formula; case; functional; Bader atomic charge q(Ru) in the electronic ground state [e]; Q_Bader of Ru (final state, incl. core-hole charge) [e]
Ru(0001) (clean surface); "surface Ru atom (bonded to 9 Ru, and to N and Hf of the adsorbate; 0.2 Å above the adsorbate-free surface's top heavy atom; one of 2 alike) beside intact adsorbed Hf(NEt2)4, at a coverage of 0.63/nm²"; r2SCAN on r2SCAN+rVV10 geometries; -0.07; -0.31